1T-TaS2, at 4 gigapascals by r²SCAN+rVV10 -> calculated bandgap 0.00 eV
Ag2ClI (space group R-3m) by GFN1-xTB (tight binding) -> calculated bandgap 1.50 eV
ZrPtNi2Si4 (space group Pm), +3% shear strain between [010] and [001] by PBEsol -> calculated bandgap 0.00 eV
B2 MgAg (space group Pm-3m), -0.75% biaxial strain in the (111) plane by PBEsol -> calculated bandgap 0.00 eV; vs experiment: unstrained MgAg (Pm-3m): band gap 0 eV (metallic, no gap)